Computed values

trigonal CSi3 (P3m1, No. 156), (11-20) slab, 3.4-Å-thick slab / PW91 / valence band maximum below the vacuum level: 4.69 eV
ZrS2, neutral Zr vacancy in a sheet, 36-atom cell / PBEsol / valence band maximum below the vacuum level: 6.32 eV
orthorhombic PbGeSSe (Pmn21, No. 31), (100) slab, 8.0-Å-thick slab / PBEsol / valence band maximum below the vacuum level: 4.65 eV
orthorhombic CdCaS2O8 (Amm2, No. 38), (010) slab, 10.4-Å-thick slab / vdW-DF2 / valence band maximum below the vacuum level: 7.80 eV
ZrO2 (Pca21), (100) surface, 13.1 Å film / r²SCAN+rVV10 (remark: doubtful: the cells may differ in a second way, such as a distortion that only some of them made, so their differences needn't come from the stated change) / valence band maximum below the vacuum level: 7.59 eV
trigonal Hg3SeTe2 (P3m1, No. 156), (11-20) slab, 6.8-Å-thick slab / HSE06 / valence band maximum below the vacuum level: 5.46 eV
BeHg2Zn2Te5 (R3m), (11-20) surface, 6.6 Å film / PBE / valence band maximum below the vacuum level: 5.19 eV
WTiO4 (Imm2), (100) surface, 8.0 Å film / r2SCAN / valence band maximum below the vacuum level: 3.45 eV
tetragonal YTaO4 (yttrium tantalate) (I-4m2, No. 119), (100) slab, 8.0-Å-thick slab / MS2 / valence band maximum below the vacuum level: 6.69 eV
Na2Bi2S3Te (Cm), (010) surface, 6.3 Å film / LDA / valence band maximum below the vacuum level: 4.76 eV
rhombohedral ordered InSe0.5S0.5 (R3m, No. 160), 2D sheet, N = 2 layers / PBE0@PBE (remark: doubtful) / valence band maximum below the vacuum level: 6.41 eV
monoclinic ordered Si0.5Ge0.5 (Cm, No. 8), (010) slab, 7.9 Å film with H-terminated surfaces / PBE0@PBE / valence band maximum below the vacuum level: 5.31 eV
hexagonal SiC (silicon carbide) (P63/mmc, No. 194), (10-10) slab, 4.9-Å-thick slab / PBE+D3 / valence band maximum below the vacuum level: 5.78 eV; vs observed: SiC (phase not stated): ionisation energy = 6.46 eV (p-type; sum of electron affinity and band gap)
cubic AlN (aluminum nitride) (F-43m, No. 216), (110) slab, 9.3-Å-thick slab / HSE06@PBE / valence band maximum below the vacuum level: 6.63 eV; vs observed: AlN (P63mc): ionisation energy = 9.5 eV (air-exposed epitaxial film, unchanged after sputter and anneal, synchrotron ARUPS)
brookite (titanium dioxide), (010) slab, 4.6-Å-thick slab / HSE06 / valence band maximum below the vacuum level: 9.17 eV; vs observed: TiO2 (phase not stated): ionisation energy = 7.3 eV
orthorhombic AgCuS (silver copper sulfide) (Cmcm, No. 63), (010) slab, 10.3-Å-thick slab / PBE+D3(BJ) / valence band maximum below the vacuum level: 4.84 eV